{"compound": "monoclinic HfZrO4", "space_group": "Pc, No. 7", "system": "interstitial He atom (He_i), ordered alloy, at the energy minimum of the migration path", "method": "DFT (r2SCAN)", "remark": "a rival form or path lies close; not checked against measurements", "V_rel (q = 0) [Å^3]": 4.3}
{"compound": "reaction cyclo[CH(Si)CHCHCHCH]* → (Cp)* + Si* on Ni-terminated δ-Ni2Si(100) (axes b < a < c)", "method": "rev-vdW-DF2", "remark": "not checked against measurements; the surface itself rearranges", "ΔE of reaction with adsorbates at infinite separation [eV]": 0.32}